Calculated properties

compound  system  method  remark  shortest bond from adsorbate N to surface Ru [Å]  longest N-H bond length within the adsorbate [Å]
NH3 adsorbed on Ru(0001) precovered with 1.3 chd per nm²  1.59 nm² cell, chd: 1,3-cyclohexadiene  rev-vdW-DF2  the search may have missed a lower arrangement of the layer  2.20  1.03